Computed values

[DFT-HSE06] FrK2F3 [P-3m1]: theoretical largest gap near E_F = 7.065 eV, theoretical E_LUMO − E_HOMO = 7.065 eV